GGA-PBE gives Sc5Ga3O12 (R3) a shear modulus (Hill average) of 73.35 GPa, a Young's modulus (Hill average) of 192.8 GPa, a highest zone-centre vibration of the computed cell of 656.4 cm⁻¹ and an energy of mixing from Sc2O3 and Ga2O3 in the R-3c structure of 26.79 meV/atom.

r2SCAN+rVV10 gives PbSb2O6-type strontium metaantimonate (P-31m) a shear modulus (Hill average) of 51.55 GPa, a Young's modulus (Hill average) of 133.1 GPa, an elastic constant C11 of 245.7 GPa, an elastic constant C12 of 115.5 GPa, an elastic constant C13 of 57.84 GPa and an elastic constant C33 of 108.5 GPa.